Simulation summary

manganese tetraboride in Immm by r2SCAN -> percent change of axes for 1 percent of volume (a) 0.39, percent change of axes for 1 percent of volume (b) 0.39, percent change of axes for 1 percent of volume (c) 0.22